Crystal, Space group, Theory, Slope of ln(magnetic moment) vs. ln(volume), B [GPa]
CeAsO3, P21/c, r2SCAN+U, 0.05, 92.1